DFT results

## (111)-oriented TiN terminated by a full monolayer of NH instead of the next plane of nitrogen, (dimethylamino)trimethylsilane adsorbed, in-plane cell area 0.93 nm²
r2SCAN+rVV10 results
change in the cell's dipole moment on adsorption (positive if its positive end points outward): 0.06 e Å
adsorption-induced change in work function, ΔW: -0.13 eV
ΔE$_{ZPE}$ of adsorption: 0.04 eV
harmonic entropy change of adsorption, ΔS$_{ads}$(250 °C, 1 bar): -181 J/(mol K)

## bare Mo(110) surface, ordered monolayer of the phosphonic acid C10H6F17O3P (R-PO(OH)2 → RPO3H* + ½ H2, R = 1H,1H,2H,2H-perfluorodecyl), grafting density 2.86 molecules/nm², 1 per simulation cell
rev-vdW-DF2 results
remark: not checked against measurements
monolayer formation energy per molecule from the uncoated substrate and the vapor (negative values favorable): -3.36 eV
ΔE$_{rxn}$ per unit area (vs uncoated surface + gas, negative if exothermic): -9.6 eV/nm²
surface work function prior to functionalisation: 4.85 eV

## gaseous AlHCl2, name: dichlorohydridoaluminium
CCSD(T)//ωB97X-D3(BJ) results
remark: not checked against measurements
adiabatic electron affinity: 0.93 eV
anion VDE: 2.03 eV

## Ti in place of one N atom 0.8 Å below the N-terminated ε-TaN(10-11) surface, off-site relaxation of Ti
RPBE on rescaled rev-vdW-DF2 geometries results
remark: the same calculation in rev-vdW-DF2 missed its lab check on pure metals; reference state: metastable, as a structure with a displaced host atom lies over 1 eV lower
ΔE$_{seg}$ (this site minus the equivalent site at 4.8 Å depth): -6.28 eV

## Si–O bond-breaking reaction of the SiO$_{2}$ model cluster SiF$_{3}$-OSi(OH)$_{3}$ with HO$_{2}$⁻ (O–O bond retained) in water, associative attack at 1 molar etchant, with 3 more water molecules included explicitly
ωB97M-V/SMD//B3LYP-D4 results
remark: this method missed its lab check
electronic energy ΔE of the third reaction intermediate (adduct) measured from the separated reactants: -137.8 kJ mol⁻¹
electronic energy of the fourth transition state relative to the separated reactants (2 H transfers): -103.6 kJ/mol
electronic energy of INT4 (adduct) relative to the separated reactants: -106.7 kJ mol⁻¹
electronic energy change from the separated reactants to the fifth intermediate (an adduct): -118.9 kJ mol⁻¹
electronic energy of the sixth transition state relative to the separated reactants (Si-O breaks): -111.7 kJ/mol
electronic energy of the post-reactive complex measured from the reactants at infinite separation: -138.3 kJ mol⁻¹

## HfO$_{2}$ (Pca2₁), (001) film, +3% biaxial strain, single domain, axis 1 = long axis, axis 3 ∥ P (fluorite reference)
r2SCAN results
remark: not checked against measurements
elastic constant C$_{11}$: 74 GPa
elastic constant C$_{22}$: 352 GPa
elastic constant C$_{33}$: 341 GPa
elastic constant C$_{23}$: 91 GPa
elastic constant C$_{13}$: 6 GPa
elastic constant C$_{12}$: -3 GPa

## Nb (Im-3m), Pb on Nb's site at the top of the slip by 1/2[1-11] on (110)
r2SCAN results
remark: not checked against measurements
segregation energy at the site closest to the fault plane (negative = bound): 0.074 eV
Δγ per 1% of sites (dilute random solution estimate): 18.9 mJ/m²

## amorphous Al2O3 with 7.2 OH per nm², reaction O-H* + AlMe2(OiPr) → O-AlMe2* + iPrOH (AlMe2(OiPr) = isopropoxodimethylaluminium) at a full inhibitor layer of bis(dimethylamino)dimethylsilane (bound by SiMe2(NMe2)2 + H* → SiC4H12N* + C2H7N; 1.8 per nm²), less one molecule per cell,, 1.11 nm² cell, gas at 10 Pa
transition-state theory on HSE06-D3(BJ)//r2SCAN+rVV10 results
remark: not checked against measurements; one patch of a glass that a learned potential made; the slab has a lower form; with estimated vibrations
common logarithm of the net per-site reaction rate in s⁻¹ at 150 °C, competition from other reactions ignored: 3.6
common logarithm of the net per-site reaction rate in s⁻¹ at 250 °C, competition from other reactions ignored: 4.3
common logarithm of the net per-site reaction rate in s⁻¹ at 350 °C, competition from other reactions ignored: 4.3

## dissociation of adsorbed TaF$_{2}$ into TaF* and F* on Al-terminated Al$_{3}$Ta(110)
RPBE//rev-vdW-DF2 results
remark: DFT didn't follow the whole path
E$_{TS}$ − E$_{IS}$, with the adsorbed reactant as initial state: 0.77 eV

## FeSi-type ZrSb, r2SCAN lattice parameters and atomic positions
r2SCAN + Boltzmann transport with a constant mean free path results
remark: not checked against measurements
Δρ$_{⊥}$/ρ$_{0}$ (orbital, averaged over three axes, Bλ = 100 T·nm): 0.73 %
Δρ$_{⊥}$/ρ$_{0}$ (orbital, averaged over three axes, Bλ = 1000 T·nm): 25 %
three-axis-averaged longitudinal orbital magnetoresistance at Bλ = 100 T·nm: 0.15 %
three-axis-averaged longitudinal orbital magnetoresistance at Bλ = 1000 T·nm: 3.6 %

## diamond cubic silicon (Fd$\bar{3}$m, No. 227), sulfur at a substitutional site, charge +1, spin 1/2, about C3v symmetry, nucleus: Si with 4 Si at 2.36 Å, 5.87 Å from the atom with the most spin, mean of 9 alike
r2SCAN on HSE06 geometries results
∫(ρ↑ − ρ↓) dV over the atom's Voronoi cell: 0.006 electrons

## gaseous ScBr2(NH2), name: amidodibromoscandium
binary-encounter-Bethe (BEB) theory on Hartree-Fock orbitals with an ωB97M-V threshold results
remark: not checked against measurements; Hartree-Fock's electronic state may differ from DFT's
total electron-impact ionization cross section at the peak: 13.8 Å²
peak position of the electron-impact ionization cross section: 65 eV

## Ni adatom on Al-terminated D513 Ni2Al3(10-11), bulk-terminated, minimum-surface-energy termination
PBEsol results
remark: the same calculation in r2SCAN missed its lab check on pure metals' adatoms; a lower path may exist
hopping barrier across [010]: 1.98 eV
E$_{a}$ of diffusion ⊥ [010], formation energy included, stoichiometric crystal at 300 °C: 2.74 eV

## Rh$_{2}$Si (Pnma, No. 62), (101) slab, outer planes as cut: Rh/Rh/Si/Rh at depths of 0.0/0.2/0.5/0.8 Å, axes: 5.5 × 3.9 × 7.4 Å
RPBE//rev-vdW-DF2 results
remark: not checked against measurements
γ$_{surf}$ (at mid-range chemical potentials): 2.18 J m-2

## ordered Hf$_{0.5}$Zr$_{0.5}$O$_{2}$ (P2$_{1}$, No. 4), silicon-on-zirconium substitution, ordered alloy
HSE06 results
remark: this charge state isn't settled
shortest Si–O bond length, q = -2: 1.75 angstrom
magnitude of the Si displacement from its lattice site for defect charge -2: 0.50 angstrom

## the aqueous cleavage of the Si-C bond of Si(OH)3-CH2SiH3 (a cluster model of SiC or SiCO) by water, 3 further explicit waters, in pure water, associative path
r2SCAN-D4/SMD//B3LYP-D4 results
remark: this method missed its lab check
largest free energy barrier at 25 °C measured from the reactants or any preceding minimum: 166.6 kJ mol⁻¹
common logarithm of the transition-state theory (TST) rate per bond per second in pure water at 25 °C: -16.4